First-principles data

Compound	Symmetry	System	Theory	Remark	Result
interstitial H near the interfaces of the HfO2/SiO2 stack on Si(001)	-	amorphous SiO2 against the lower Si(001) face, interface 4, 0.5 Å into the SiO2, with 1 O bond(s) at charge +1 and 1 Si bond(s) at charge -1	r2SCAN	one site in one model; a metastable level in HSE06; its rebonding leaves an atom further out short of a bond; its depth differs with its charge; the same calculation in HSE06 missed its lab check	Fermi energy relative to the Si VBM at which charge states +1 and 0 are equally stable 0.72 eV
adlayer of MeCp on Al-terminated D023-ZrAl3(110)	-	slab cell with a surface area of 2.45 nm²	r²SCAN+rVV10//rev-vdW-DF2	not checked against measurements	average formation energy per adsorbate with respect to CH4 and H2 gases, 0.4 adsorbates/nm² 6.09 eV; average formation energy per adsorbate with respect to CH4 and H2 gases, 0.8 adsorbates/nm² 6.14 eV; average formation energy per adsorbate with respect to CH4 and H2 gases, 1.2 adsorbates/nm² 6.12 eV; average formation energy per adsorbate with respect to CH4 and H2 gases, 1.6 adsorbates/nm² 6.13 eV; average formation energy per adsorbate with respect to CH4 and H2 gases, 2.0 adsorbates/nm² 6.14 eV; average formation energy per adsorbate with respect to CH4 and H2 gases, 2.4 adsorbates/nm² 6.21 eV
the reaction Mo(cyclo[CCHCHCHCHCH])(C6H6)* → Mo(C6H6)* + cyclo[CCHCHCHCHCH]* on Si-terminated Mo5Si3(110)	-	-	rev-vdW-DF2	this method missed its lab check	activation energy (E_a) relative to the adsorbed reactant state 0.69 eV
HfO2	Pca21	Sr on Hf's site, net spin 1 μB at charge +1 and 0 μB at charge 0	DD-r²SCAN	the same atoms are lower as another defect; such values missed their lab check	effective vibrational energy ħΩ of the charge +1 state along the +1/0 configuration coordinate 28 meV; structural relaxation energy of the q = 0 state from the atomic positions of the q = +1 state 1.45 eV; HR factor, q = 0, starting at the q = +1 geometry 43; effective vibrational energy ħΩ of the charge 0 state along the +1/0 configuration coordinate 30 meV; PL FWHM (0 K, electron capture, initial charge +1) 0.57 eV
bond-breaking step (CH3)2NNH2* → N(CH3)2* + NH2* on Rh(111) with a pre-adsorbed (EtCp) layer of 1.9 nm⁻²	-	slab cell with a surface area of 1.57 nm²	rev-vdW-DF2	-	transition-state N–N bond length for the bond being broken 1.95 Å; ν‡ (magnitude of the imaginary frequency, fixed slab) 269 cm^-1; net charge on the adsorbate at the saddle point (Bader partitioning) -0.07 e; ZPE difference between transition state and initial state -0.10 eV
Si–N bond cleavage in Si(CH3)(OH)2-NHSiH3 (SiCN cluster model) by HF with HCl in aqueous solution	-	1 M pre-complexed etchant, +3 explicit H2O, associative route	r²SCAN-D4/SMD//B3LYP-D4	this method missed its lab check; ωB97M-V's Si-N barriers are far below those from measured etch rates	Gibbs energy of activation at 25 °C taken as the largest increase from the reactants or any preceding minimum 24.2 kJ mol⁻¹; log10 of the Eyring rate constant per bond (s⁻¹) at 25 °C and 1 M preassociated etchant 8.6
cleavage of the Si–O bond by H3PO4 in water for the Si(GeH3)3-OH cluster model of SiGe	-	3 additional explicit water molecules, 1 M etchant, direct pathway without adduct formation	B3LYP-D4/C-PCM	this method missed its lab check	Gibbs free energy at 25 °C of the upper point relative to the lower point (points taken from the ωB97M-V barrier) 72.7 kJ mol⁻¹
elementary step cyclo[CH(SiI)CHCHCHCH]* → (Cp)* + SiI* on Mo/Si-terminated (110) tetragonal MoSi2	-	-	rev-vdW-DF2	the saddle has no imaginary mode on a rigid slab; the barrier may be too low, as DFT didn't follow the whole path; a much lower path may exist	r(Si···C) of the scissile bond in the transition structure 2.81 Å; net charge on the adsorbate at the saddle point (Bader partitioning) -0.55 e; ZPE difference between transition state and initial state -0.01 eV
adsorbate-free Co(0001) surface	-	ordered monolayer of the alkyne C8H6 (R-C≡CH → RCC* + ½ H2, R = phenyl), surface density 3.17 molecules per nm², 1 in each cell	BEEF-vdW on rev-vdW-DF2 geometries	not checked against measurements	monolayer formation energy per molecule from the uncoated substrate and the vapor (negative values favorable) -1.59 eV; work function of the bare surface 5.14 eV
reaction Ru(dmbd)(CO)3* → Ru(dmbd)(CO)2* + CO* on Al-terminated RuAl(100) precovered with 4.3 C2H5 per nm²	-	1.61 nm² cell, dmbd: 2,3-dimethylbutadiene	r²SCAN+rVV10//rev-vdW-DF2	the same calculation in rev-vdW-DF2 missed its lab check on clean surfaces' barriers; the saddle has no imaginary mode on a rigid slab	activation energy (E_a) relative to the adsorbed reactant state 1.10 eV; E_a,app (from the gas-phase reactant) 0.45 eV
BH3* dissociation to BH2* + H* on B/Ru(0001) with 23.6 B atoms/nm²	-	slab cell with a surface area of 1.02 nm²	r²SCAN+rVV10//rev-vdW-DF2	the same calculation in rev-vdW-DF2 missed its lab check on clean surfaces' barriers; the layer has a lower arrangement that the search missed; the saddle has no imaginary mode on a rigid slab; counts from the reactant's rearranged layer; the top may be too high, as its layer is in a higher form than the reactant's; the search may have missed a lower arrangement of the layer	E_a,app (from the gas-phase reactant) -1.60 eV; change in apparent activation energy relative to the clean surface, both measured from the gas phase 1.46 eV
SiH2Cl2* → SiHCl2* + H* on Ru/Si-terminated RuSi(110) (CsCl-type) with 7.2 Cl per nm² already adsorbed	-	slab cell with a surface area of 0.97 nm²	harmonic transition-state theory on optB88-vdW//rev-vdW-DF2	the same calculation in rev-vdW-DF2 missed its lab check on clean surfaces' barriers; the surface itself rearranges	log10 of the reactive sticking coefficient at 300 °C, neglecting site blocking by the layer -2.1